DFT-PBEsol gives tetragonal Li2Rb2SeTe in P4mm a static k value of 9. DFT-PBEsol gives monoclinic AlGaN4Sc2 in C2/m ((001) plane strained biaxially by -1.2%) a static k value of 36. DFT-PBEsol gives trigonal BiLaO2S in P3m1 a static k value of 31. DFT-PBEsol predicts that K4GaBr5 in I4 has a static k value of 10. DFT-PBEsol gives tetragonal AlGa2N4Y in I-4 (using the ScGa2AlN4 cell parameters) a static k value of 11. DFT (LDA) gives chalcopyrite AgGaS2 in I-42d (remark: doubtful) a static k value of 10. Experimentally, it has a static permittivity of 8.37 (chalcopyrite). DFT-PBEsol predicts that AgAlS2 in P63/mmc has a static k value of 10. DFT (LDA) gives cubic InO4P in F-43m a static k value of 4. r2SCAN+D3(BJ)-ATM gives rhombohedral Cl6LuRb3 in R-3 a static k value of 6. DFT-PBEsol predicts that Mg3HgO4 in C2/m (remark: doubtful) has a static k value of 20. DFT-PBEsol gives cubic NbS4Tl3 in I-43m a static k value of 20. DFT-PBEsol gives Ti2Pt2GeSi in R3m (-3% biaxial strain in the (0001) plane, other dimensions held) (remark: doubtful) a static k value of 22.